First-principles data

Task: estimate the DFT-PBEsol result for a two-dimensional crystal of GeBi₂Te₄.
Answer: computed smallest direct gap 1.173 eV

Q: What does HSE03 give for a two-dimensional crystal of titanium sulfide TiS₂?
A: The computed smallest direct gap is 0.941 eV.

Q: What does rVV10 give for YPbAsI2 [P-6m2] (on the lattice of YPbPI2)?
A: The computed smallest direct gap is 0.772 eV.

Task: estimate the revTPSS result for rhombohedral ordered Cd₀.₆Zn₀.₄S₀.₆Se₀.₄ [R3m].
Answer: computed smallest direct gap 1.321 eV

Q: What does DFT-PBEsol give for rhombohedral ordered ZnSe₀.₄Te₀.₆ [R3m] (-1.2% isotropic strain within the (0001) plane)?
A: The computed smallest direct gap is 0.521 eV.

Q: What does GW (G₀W₀@PBE) give for trigonal ordered Sn₀.₇₅Ge₀.₂₅SSe [P-3m1]?
A: The computed smallest direct gap is 1.217 eV.

Q: What does rVV10 give for orthorhombic tin oxide SnO [Pmn2₁] (-1.2% isotropic strain within the (010) plane)?
A: The computed smallest direct gap is 2.003 eV.
Measurements on unstrained SnO (P4/nmm) find a smallest direct gap of 2.5 eV.

Q: What does B3LYP give for trigonal SnHfSSe₃ [P3m1] (at 1.5 GPa)?
A: The computed smallest direct gap is 2.343 eV.